third intermediate along the aqueous H3PO4 etching pathway of AlAs, modeled as Al-As bond cleavage in the Al(OH)2(H2O)-AsH2 cluster, 3 further explicit waters, etchant at 1 mol/L, a path on which the metal first binds the new group; at this point: with the bond whole and a new group other than water on the metal by ωB97M-V/SMD//B3LYP-D4 -> Al-As Wiberg bond order (bond to the leaving group) 0.41, central Al atomic charge (IAO) 1.43 e, charge of the departing As atom in the intrinsic atomic orbital basis 0.27 e